{"formula": "K2BiNbO6", "sg": "Fm-3m", "xc": "DFT (r2SCAN)", "electron effective mass [m_e]": 0.24}
{"formula": "kyanite (Al2SiO5)", "case": "under 1.5 GPa pressure", "xc": "DFT (r2SCAN)", "electron effective mass [m_e]": 0.42}
{"formula": "Pb3LaTa3O12", "sg": "R3m", "xc": "WC", "electron effective mass [m_e]": 0.69}
{"formula": "tetragonal rutile SnO2", "xc": "DFT-LDA", "electron effective mass [m_e]": 0.19, "measured": "electron mass = 0.3 m_e (density-of-states)"}
{"formula": "cubic SrTiO3", "sg": "Pm-3m", "case": "uniaxial strain ε = -2.4% along [110]", "xc": "DFT (PBEsol)", "electron effective mass [m_e]": 0.53, "measured": "SrTiO3 (Pm-3m): electron mass = 1.3 m_e (density-of-states, degenerate n-type, Schottky barrier tunnelling)"}
{"formula": "Hf2SiN4", "sg": "I-42d", "case": "(001) plane strained biaxially by +2.4%", "xc": "DFT (PBE)", "electron effective mass [m_e]": 0.62}
{"formula": "Mo2Se3Te", "sg": "P3m1", "case": "(0001) plane strained biaxially by +0.5%", "xc": "PBE+D3(BJ)", "electron effective mass [m_e]": 0.54}
{"formula": "LuScSi2O7", "sg": "C2", "xc": "vdW-DF-cx", "electron effective mass [m_e]": 2.09}
{"formula": "InScO3", "sg": "P63/mmc", "xc": "DFT-LDA", "electron effective mass [m_e]": 0.30}
{"formula": "NbS2Cl2", "sg": "C2/m", "case": "uniaxial strain ε = -1.2% along [001]", "xc": "WC", "remark": "doubtful", "electron effective mass [m_e]": 2.35}
{"formula": "Si3N4", "sg": "P31c", "case": "on the lattice of Ge3N4", "xc": "DFT (PBE)", "electron effective mass [m_e]": 0.32, "measured": "Si3N4 (amorphous): electron mass = 0.5 m_e (film, approximate value)"}
{"formula": "InAlO3", "sg": "C2/m", "case": "uniaxial strain ε = +3% along [001]", "xc": "DFT (PBEsol)", "electron effective mass [m_e]": 0.28}
{"formula": "Al4Ga3P5As2", "sg": "R3m", "xc": "PW91", "electron effective mass [m_e]": 0.39}
{"formula": "cubic LaAlO3", "sg": "Pm-3m", "case": "ε_biax = +1% in the (001) plane, all other strains zero", "xc": "DFT (PBEsol)", "electron effective mass [m_e]": 0.53}
{"formula": "HfSi3O8", "sg": "P2/m", "xc": "revPBE", "electron effective mass [m_e]": 0.71}
{"formula": "MgSnN2", "sg": "I-42d", "xc": "GLLB-SC", "electron effective mass [m_e]": 0.20}
{"formula": "GeSi5N8", "sg": "I-4", "xc": "DFT-LDA", "electron effective mass [m_e]": 0.64}
{"formula": "Cu2AlGaO4", "sg": "Imm2", "case": "(001) plane strained biaxially by -0.5%", "xc": "DFT (PBEsol)", "electron effective mass [m_e]": 0.56}
{"formula": "SnSiO4", "sg": "P21", "case": "(010) plane strained biaxially by -0.5%", "xc": "DFT (PBEsol)", "electron effective mass [m_e]": 0.53}
{"formula": "Na2S", "sg": "P63/mmc", "case": "under 4 GPa pressure", "xc": "DFT-LDA", "electron effective mass [m_e]": 0.23}
{"formula": "ScAlO3", "sg": "Cm", "case": "-3.6% [001] uniaxial strain, lateral dimensions fixed", "xc": "DFT (PBEsol)", "electron effective mass [m_e]": 0.71}
{"formula": "HfZrGe2O8", "sg": "Cm", "xc": "LDA+U", "remark": "doubtful", "electron effective mass [m_e]": 0.91}
{"formula": "BaPbSn2O6", "sg": "P4/mmm", "case": "+1.2% [100]/[001] shear strain", "xc": "DFT (PBEsol)", "electron effective mass [m_e]": 0.22}
{"formula": "Mg5ZnO6", "sg": "C2/m", "case": "+3% [001]/[010] shear strain", "xc": "DFT (PBEsol)", "electron effective mass [m_e]": 0.33}
{"formula": "InGaSSe", "case": "2D sheet", "xc": "PBEsol+D3(BJ)", "electron effective mass [m_e]": 0.20}
{"formula": "InAl4N5", "sg": "R3m", "case": "lattice fixed to that of InGa4N5", "xc": "DFT (PBE)", "electron effective mass [m_e]": 0.22}
{"formula": "WMoO4", "sg": "Cm", "case": "at 3 GPa", "xc": "DFT-LDA", "remark": "doubtful", "electron effective mass [m_e]": 0.64}
{"formula": "Mg6Sb3As", "sg": "R-3m", "xc": "DFT (r2SCAN)", "electron effective mass [m_e]": 0.26}
{"formula": "thortveitite-type Zn2V2O7", "case": "-3.6% [100] uniaxial strain, lateral dimensions fixed", "xc": "rSCAN", "electron effective mass [m_e]": 1.49}
{"formula": "CsCl-type RbCl", "xc": "GLLB-SC", "electron effective mass [m_e]": 0.41, "measured": "RbCl (Fm-3m): electron mass = 1 m_e (polaron mass, low magnetic field, approximate, cyclotron resonance)"}
{"formula": "LiBaLaTeO6", "sg": "F-43m", "case": "at 4 GPa", "xc": "DFT (PBE)", "electron effective mass [m_e]": 0.89}
{"formula": "ZrSnO4", "sg": "Pc", "xc": "PBEsol+U", "electron effective mass [m_e]": 0.54}